Computed values

We ran DFT-r2SCAN on an O atom (bonded to 4 In; 3.28 Å from the defect) at an O vacancy (charge +2; the missing O was bonded to 4 In; nearest metals In at 2.1 Å, In at 2.3 Å, In at 2.6 Å, In at 2.7 Å and In at 3.3 Å) in amorphous In2O3 (remark: such values missed their lab check; a learned potential made the glass) and found that its oxygen-17 quadrupolar coupling C_Q is 1.11 MHz and its asymmetry parameter η of the electric field gradient tensor is 0.68.

We ran r2SCAN+rVV10 on (Sr, Sn) co-doped layered hexagonal GaN with 12.5% Sr and 12.5% Sn on the cation sites, layers held flat (zero stress, one Ga36Sr6Sn6N48 special quasirandom structure (SQS)) and found that its effective coordination number of N is 3.3 and its mean bond length of nitrogen atoms is 1.991 angstrom.

When O-precovered W(110) (θ_O = 0.5 ML, 2×1, threefold hollows) after F adsorption to a coverage of 7.1 nm⁻² (A = 1.13 nm² per surface cell) is calculated with r2SCAN+rVV10 (remark: a rebuilt layer, which a real surface needn't reach), the mean QTAIM (Bader) atomic charge in the starting surface, surface W subsequently bonded to 2 added F is 0.38 e, the post-modification mean Bader charge of surface W bound to 2 added F is 0.88 e, the initial average length of the back bonds to oxygen and tungsten left intact by the modification, for surface tungsten that binds 2 of the introduced fluorine atoms is 2.627 angstrom and the average intact back-bond distance to O and W on the modified surface, for surface W coordinated by 2 added F is 2.661 angstrom.

We ran r2SCAN+rVV10 on a one-layer GaInSSe2 sheet isostructural with α-In2Se3, atomic layers Se-Ga-S-In-Se counted from the bottom (fixed-lattice homogeneous reversal starting from fourfold metal below and sixfold above, s the path length over all atoms, polar form whose fourfold metal lies below) (remark: not checked against measurements) and found that its electrostatic potential discontinuity Δφ(s = 0.32 Å), upper vacuum minus lower is -1.54 V, its electrostatic potential discontinuity Δφ(s = 0.64 Å), upper vacuum minus lower is -1.46 V, its electrostatic potential discontinuity Δφ(s = 0.97 Å), upper vacuum minus lower is -1.34 V, its electrostatic potential discontinuity Δφ(s = 1.29 Å), upper vacuum minus lower is -1.17 V, its electrostatic potential discontinuity Δφ(s = 1.62 Å), upper vacuum minus lower is -0.93 V and its electrostatic potential discontinuity Δφ(s = 1.95 Å), upper vacuum minus lower is -0.62 V.

We ran r2SCAN on HSE06 geometries on a vacancy on the oxygen sublattice neighboring lanthanum substituting for hafnium (V(O)–La(Hf)) in zircon-type hafnium orthosilicate (charge +2, spin 1/2, about C1 symmetry, nucleus: O with 1 Si at 1.65 Å and 2 Hf at 2.10 to 2.88 Å, with the most spin) (remark: the defect's images may have set the spin's place) and found that its ¹⁷O quadrupolar coupling constant CQ is -8.08 MHz and its Voronoi spin population of the atom is 0.509 electrons.

We ran DFT-r2SCAN on an O atom (bonded to 4 Zn at 1.86 to 2.08 Å) in amorphous Ga-Zn oxide (Ga:Zn = 1:2) (defect-free, quenched sample 6) (remark: such values missed their lab check; a learned potential made the glass) and found that its oxygen-17 quadrupolar coupling C_Q is 3.45 MHz and its asymmetry parameter η of the electric field gradient tensor is 0.74.

When the aqueous half-reaction [TiOCl2(OH)(H2O)2]⁻ + e⁻ ⇌ [TiCl2(OH)3(H2O)]²⁻ is calculated with LC-ωPBE-D3(BJ)/SMD//B3LYP-D4 with no outer waters and a literature proton hydration energy (remark: the same calculation in ωB97M-V/SMD missed its lab check; the method's mean absolute error on like measurements is 0.44 V), the standard reduction potential on the SHE scale is -0.93 V.

When the etch step (*Ge)(*GeH)2Ge(OH) + HF(g) → (*Ge)(*GeH)GeF(OH) + *GeH2 (HF breaking the Ge-Ge chain bond) on Ge(110) with a monolayer of H (one on each outermost Ge atom) (1.36 nm² slab model) is calculated with transition-state theory on rev-vdW-DF2//r2SCAN+rVV10 (remark: r2SCAN+rVV10 missed its lab check on barriers), the log10(r/s⁻¹) for barrier crossing per vacant site from the gas at 1 Torr and 25 °C is -20.8, the log10(r/s⁻¹) for barrier crossing per vacant site from the gas at 1 Torr and 250 °C is -10.7, the log10(r/s⁻¹) for barrier crossing per vacant site from the gas at 1 Torr and 600 °C is -5.2, the log10 of the rate constant in s⁻¹ for reaction from the adsorbed state at 25 °C is -19.3, the log10 of the rate constant in s⁻¹ for reaction from the adsorbed state at 250 °C is -5.8 and the log10 of the rate constant in s⁻¹ for reaction from the adsorbed state at 600 °C is 1.5.

When an F atom (bonded to Cl, and to Zr of the surface; one of 2 alike) of intact adsorbed ClF3 on bare monoclinic ZrO2(-111) (coverage 0.75 per nm²) is calculated with r2SCAN on r2SCAN+rVV10 geometries (remark: at best metastable, as a reacted form is lower; less sure, as electrons probably drifted into a level that the hole pulls down), the Bader charge on F in the core-hole state, including the charge of the hole is 0.02 e and the increase in the adsorbate's Bader electron population with the core hole (an overestimate of the charge transfer) is 0.32.

When interstitial H paired with Ti substituting for Rh in metallic rhodium (Rh) [Fm-3m] (cell with 108 lattice sites, defect–defect distance 2.07 Å, 4 bridging host atoms, H 5-fold coordinated to Rh) is calculated with RPBE on rescaled r2SCAN geometries (remark: not checked against measurements), the binding energy Eb (positive values indicate an attractive interaction) is 0.024 eV.

We ran r2SCAN+rVV10 on rescaled r2SCAN geometries on B trapped at a vacancy of O in RuO2 [P42/mnm] (B next to 4 O, including the vacancy's formation, B taken from B2H6 with release of H2, removed O referred to the pure element) (remark: not checked against measurements; run without spin, though r2SCAN would give the crystal moments) and found that its solution energy without ZPE correction is 2.03 eV and its ΔE_sol (with r2SCAN ZPE correction) is 1.74 eV.

When lithium substituting for aluminum (Li(Al)) in Al7N8Sc [Cm] (ordered-alloy cell, site 2a, N coordination number 4, mean interatomic distance to these N atoms 1.91 Å) is calculated with DFT-r2SCAN (remark: the spin is unsure; this charge state isn't settled), the local magnetic moment on the Li atom in charge state +2, within its PAW sphere is 0.01 μB and the local magnetic moment on the Li atom in charge state +1, within its PAW sphere is 0.01 μB.

We ran LC-ωPBE-D3(BJ)/SMD//B3LYP-D4 on the aqueous cleavage of the Si-H bond of Si-H at a corner of a ten-atom cage cut from silicon and capped with H, as on a (111) face (a cluster model of silicon) by HF2⁻ with NH4⁺ (3 extra explicit H2O, [preassociated etchant] = 1 M, direct route, no adduct) (remark: this method missed its lab check) and found that its Gibbs energy change ΔG for forming the prereaction complex from the separated reactants at 25 °C is 24.3 kJ/mol, its free energy barrier measured from the isolated reactants at 25 °C for forming Si–F and breaking Si–H with H transfer is 136.1 kJ/mol and its relative free energy of the product complex (PC) at 25 °C, with the sum of the isolated reactants set to zero is -3.0 kJ/mol.

When the reaction C3H8(g) → CH(CH3)2* + H* (dissociative adsorption; CH(CH3)2 goes to the In adatom and H to the In rest atom) at an adatom and the nearest rest atom (bare In and bare In) on clean (2×2)-reconstructed InN(0001) with indium adatoms (lateral cell area of 1.30 nm²) is calculated with transition-state theory on rev-vdW-DF2//r2SCAN+rVV10 (remark: r2SCAN+rVV10 missed its lab check on barriers; its electronic state is in doubt; the path was followed in a higher electronic state; the surface has already gained unpaired spins), the log10 of the rate constant in s⁻¹ from the adsorbed state at 400 °C is 0.3, the log10 of the rate constant in s⁻¹ from the adsorbed state at 550 °C is 2.4 and the log10 of the rate constant in s⁻¹ from the adsorbed state at 700 °C is 3.9.

We ran DFT-r2SCAN on magnesium substituting for scandium (Mg(Sc)) in cubic scandium(III) oxide (on Sc bonded to 6 O at 2.12 Å on average, magnetization 1 μB per cell at charge 0 and 0 μB per cell at charge -1, not the lowest-energy form at charge -1) (remark: the same atoms are lower as another defect) and found that its generalized coordinate change ΔQ, charge states 0/-1 is 1.55 amu^½ Å and its largest atomic displacement between the 0 and -1 charge states is 0.14 angstrom.

We ran DD-r2SCAN on Si on Y's site in cubic Y2O3 [Ia-3] (on the Y site with 6 O neighbours at a mean 2.28 Å, net spin 0 μB at charge +1 and 1 μB at charge 0) (remark: one charge is never the lowest (negative U); the host also self-traps holes; such values missed their lab check) and found that its Eem^vert (h⁺ capture, initial q = 0) is 4.43 eV and its vertical photoionisation energy for hole release from charge state +1 is 6.74 eV.